Simulation summary

[r2SCAN] MgSnF6 (Fm-3m), at 16 GPa: volume = 13.3 Å³ per atom
[SCAN+rVV10] CuIn2PSe2 (I-4m2), at 2 GPa: volume = 23.8 Å³ per atom